Calculated properties

Within r2SCAN, the (100) surface of VOs in Pm-3m (ending in half a plane of V over Os) is found to have an E_vac − EF of 3.86 eV.

Within r2SCAN, the (0001) surface of SrCa2Ag2Al7 in R-3m (ending in half a plane of Al over Ca) is found to have an E_vac − EF of 2.95 eV.

The (001) surface of Ca2Fe9O13 in C2/m (ending in CaO over O) was studied in r2SCAN, where its E_vac − EF equals 2.25 eV.

The (103) surface of Sr10Bi4O3 in I4/mmm (ending in half a plane of Sr over SrO) was studied in r2SCAN+rVV10, where its E_vac − EF equals 2.47 eV.

Within r2SCAN, the (100) surface of ScCo2CP in Cmcm (ending in ScCo2CP over ScCo2CP) is found to have an E_vac − EF of 4.39 eV.

Within r2SCAN, the (0001) surface of NdZnSn in P63/mmc (ending in half a plane of Nd over Sn) is found to have an E_vac − EF of 1.96 eV.

Within r2SCAN, a (001)-oriented Ir2Si2Sm3 surface in Cmcm (outermost layer SmIr, subsurface Sm) is found to have an E_vac − EF of 3.31 eV.

Within r2SCAN+rVV10, a (100)-oriented Cu5Sn2Te7 surface in C2 (outermost layer Cu, subsurface CuTe) is found to have an E_vac − EF of 4.92 eV.

Within r2SCAN, the (20-1) surface of Ba4YPt3O12 in C2/m (ending in Y over Ba) is found to have an E_vac − EF of 1.74 eV.

a (112)-oriented Ir3Rh surface in I4/mmm (outermost layer Ir3Rh, subsurface Ir3Rh) was studied in r2SCAN, where its E_vac − EF equals 5.43 eV.

a (100)-oriented Co2InY surface in Pmma (outermost layer Co, subsurface YCoIn) was studied in r2SCAN, where its E_vac − EF equals 4.02 eV.

a (001)-oriented CaCo2GeSi surface in I4mm (outermost layer Ca, subsurface Si) was studied in r2SCAN, where its E_vac − EF equals 2.70 eV.